Simulation summary

## CoRhPd2Sn4 [Pm]
DFT (r2SCAN) results
shear modulus: 44 GPa
Young's modulus of elasticity: 118 GPa